DFT results

With HSE06 ΔSCF on r²SCAN geometries, we obtain for a-In-Ga-O (cation ratio In:Ga = 2:1) (pristine, quenched model 8) (remark: such values missed their lab check; a learned potential made the glass) a change in the mean O 1s − In 3d binding energy difference relative to crystalline In2O3 of 0.03 eV and a Δ[EB(O 1s) − EB(Ga 2p)] (mean binding energies, relative to crystalline β-Ga2O3) of -0.39 eV.

With LAK ΔSCF on r²SCAN geometries, we obtain for amorphous indium gallium zinc oxide with an atomic ratio of In:Ga:Zn = 2:1:3 (pristine, quenched model 3) (remark: such values missed their lab check; a learned potential made the glass) a change in the mean O 1s − In 3d binding energy difference relative to crystalline In2O3 of 0.10 eV, a Δ[EB(O 1s) − EB(Ga 2p)] (mean binding energies, relative to crystalline β-Ga2O3) of -0.28 eV and a change in the mean O 1s − Zn 2p binding energy difference relative to crystalline ZnO of -0.38 eV.

With LAK ΔSCF on r²SCAN geometries, we obtain for amorphous indium gallium zinc oxide with an atomic ratio of In:Ga:Zn = 1:4:1 (pristine, quenched model 3) (remark: such values missed their lab check; a learned potential made the glass) a change in the mean O 1s − In 3d binding energy difference relative to crystalline In2O3 of 0.25 eV, a Δ[EB(O 1s) − EB(Ga 2p)] (mean binding energies, relative to crystalline β-Ga2O3) of -0.09 eV and a change in the mean O 1s − Zn 2p binding energy difference relative to crystalline ZnO of -0.20 eV.

With r²SCAN ΔSCF, we obtain for a-In-Ga-O (cation ratio In:Ga = 3:1) (pristine, quenched model 8) (remark: such values missed their lab check; a learned potential made the glass) a change in the mean O 1s − In 3d binding energy difference relative to crystalline In2O3 of -0.04 eV and a Δ[EB(O 1s) − EB(Ga 2p)] (mean binding energies, relative to crystalline β-Ga2O3) of -0.48 eV.